Simulation summary

r2SCAN run on Ba₂Sr intermetallic (#8) finished: Ba 5p orbital occupancy per atom = 6.0, Ba 5p-band center vs. E_F (occupied states) = -14.65 eV
r2SCAN run on Na₃GaS₃O₁₂ (#148) finished: Ga 4s orbital occupancy per atom = 0.5, normalized first moment of the occupied Ga 4s projected density of states about the VBM = -8.27 eV, Ga 4p orbital occupancy per atom = 0.9, normalized first moment of the occupied Ga 4p projected density of states about the VBM = -6.43 eV, S 3p orbital occupancy per atom = 1.2, normalized first moment of the occupied S 3p projected density of states about the VBM = -5.93 eV
r2SCAN+rVV10 run on SmAsTe (#62) finished: Sm 5d orbital occupancy per atom = 2.1, As 4s orbital occupancy per atom = 1.7, normalized first moment of the occupied As 4s projected density of states about the VBM = -10.70 eV, As 4p orbital occupancy per atom = 3.4, normalized first moment of the occupied As 4p projected density of states about the VBM = -2.97 eV, Te 5s orbital occupancy per atom = 1.7
r2SCAN run on barium platinum gallium germanide BaPt₂GaGe (#107) finished: Ga 4p orbital occupancy per atom = 2.3, Ga 4p-band center vs. E_F (occupied states) = -3.23 eV, Ge 4s orbital occupancy per atom = 1.6, Ge 4s-band center vs. E_F (occupied states) = -8.89 eV, Ge 4p orbital occupancy per atom = 3.0, Ge 4p-band center vs. E_F (occupied states) = -3.49 eV
r2SCAN run on YNi₄Zn intermetallic (#65) finished: Y 4d orbital occupancy per atom = 2.3, Y 4d-band center vs. E_F (occupied states) = -2.72 eV, Ni 3d orbital occupancy per atom = 8.9, Ni 3d-band center vs. E_F (occupied states) = -1.74 eV, Zn 3d orbital occupancy per atom = 9.9, Zn 3d-band center vs. E_F (occupied states) = -7.30 eV
r2SCAN+rVV10 run on gallium tin telluride Ga₂SnTe₄ (#66) finished: Ga 4s orbital occupancy per atom = 1.2, normalized first moment of the occupied Ga 4s projected density of states about the VBM = -6.59 eV, Ga 4p orbital occupancy per atom = 1.9, Sn 5s orbital occupancy per atom = 1.9, normalized first moment of the occupied Sn 5s projected density of states about the VBM = -5.89 eV, Sn 5p orbital occupancy per atom = 1.8
r2SCAN run on TiCrRhZn (F-43m) finished: Ti 3d orbital occupancy per atom = 3.0, Ti 3d-band center vs. E_F (occupied states) = -2.27 eV, Cr 3d orbital occupancy per atom = 5.1, Cr 3d-band center vs. E_F (occupied states) = -2.39 eV, Rh 4d orbital occupancy per atom = 8.4, Rh 4d-band center vs. E_F (occupied states) = -3.16 eV
r2SCAN run on strontium nickel hafnium sulfide SrNiHfS₃ (#11) finished: Ni 3d orbital occupancy per atom = 8.9, Ni 3d-band center vs. E_F (occupied states) = -1.79 eV, Hf 5d orbital occupancy per atom = 2.9, S 3p orbital occupancy per atom = 4.9, S 3p-band center vs. E_F (occupied states) = -4.81 eV
r2SCAN+rVV10 run on thallium zirconium sulfide Tl₂ZrS₃ (#11) finished: Tl 6s orbital occupancy per atom = 1.8, normalized first moment of the occupied Tl 6s projected density of states about the VBM = -4.58 eV, Tl 6p orbital occupancy per atom = 1.0, Zr 4d orbital occupancy per atom = 2.6, S 3p orbital occupancy per atom = 4.6, normalized first moment of the occupied S 3p projected density of states about the VBM = -2.73 eV
r2SCAN run on Zn₃AuIrRhZr₃ (#174) finished: Au 5d orbital occupancy per atom = 9.7, Au 5d-band center vs. E_F (occupied states) = -5.30 eV, Zn 3d orbital occupancy per atom = 9.9, Zn 3d-band center vs. E_F (occupied states) = -7.33 eV
r2SCAN run on SrPd₄In₂Ga intermetallic (#166) finished: Ga 4s orbital occupancy per atom = 1.1, Ga 4s-band center vs. E_F (occupied states) = -7.06 eV, Ga 4p orbital occupancy per atom = 2.1, Ga 4p-band center vs. E_F (occupied states) = -4.12 eV
r2SCAN run on VNi15In4 (P4/mmm) finished: In 5p orbital occupancy per atom = 2.5, In 5p-band center vs. E_F (occupied states) = -4.08 eV
r2SCAN run on nickel gallium germanide Ni₃GaGe₃ (#148) finished: Ni 3d orbital occupancy per atom = 8.9, Ni 3d-band center vs. E_F (occupied states) = -2.60 eV, Ga 4s orbital occupancy per atom = 1.2, Ga 4s-band center vs. E_F (occupied states) = -7.52 eV, Ga 4p orbital occupancy per atom = 2.2, Ga 4p-band center vs. E_F (occupied states) = -4.97 eV
r2SCAN run on yttrium nickel arsenide YNi₄As₂ (#166) finished: Y 4d orbital occupancy per atom = 2.3, Y 4d-band center vs. E_F (occupied states) = -3.14 eV, Ni 3d orbital occupancy per atom = 8.9, Ni 3d-band center vs. E_F (occupied states) = -1.97 eV, As 4s orbital occupancy per atom = 1.5, As 4s-band center vs. E_F (occupied states) = -12.56 eV
r2SCAN+rVV10 run on potassium americium tantalum phosphide K₅AmTaP₄ (#9) finished: P 3p orbital occupancy per atom = 4.3, normalized first moment of the occupied P 3p projected density of states about the VBM = -2.26 eV
r2SCAN run on La₂Au₃ZnAl₄ intermetallic (#115) finished: Zn 3d orbital occupancy per atom = 9.9, Zn 3d-band center vs. E_F (occupied states) = -7.46 eV, Al 3p orbital occupancy per atom = 2.4, Al 3p-band center vs. E_F (occupied states) = -2.83 eV